DFT results

Within DFT (r2SCAN), V_Se^{0} (site 2 of 3) in Pb7Se6Te in No. 166 (42-atom supercell, referenced to the pure elements) is found to have a ΔE_f of 2.60 eV. Sn_i^{0} in NiSn2 in No. 225 (calculated in a cell of 24 atoms) was studied in optB88-vdW (remark: doubtful), where its N(E) within ~0.4 eV of E_F equals 0.511 states/eV per atom. Within DFT (LDA), Ge substituting for Pd in δ-Pd2Al3 in P-3m1 (8.33% Ge) is found to have a N(E) within ~0.4 eV of E_F of 0.214 states/eV per atom. A sheet of Sb4S2SeTe3 in Cm (1 layer) was studied in rVV10 (remark: doubtful), where its ionization potential (IP) equals 6.08 eV.